First-principles data

r2SCAN+rVV10 gives Sc-doped m-ZrO₂ (space group P21/c), 6.25 cat.% Sc, with 1.56% compensating and 3.12% uncompensated vacancies on the O sites (stress-free, one quasi-random Zr30Sc2O61 cell) (remark: not checked against measurements) an arithmetic mean of the Voigt and Reuss bulk moduli of 182 GPa and a shear modulus (Voigt–Reuss–Hill average) of 86 GPa.
PBE0-D3(BJ) predicts that the gas-phase reaction [Ag(OH)]2 → 2 Ag(OH) (remark: not checked against measurements) has a ΔH_diss(298 K) of 163.5 kJ/mol and an entropy of reaction at 298 K and 1 bar of 157 J/(mol K).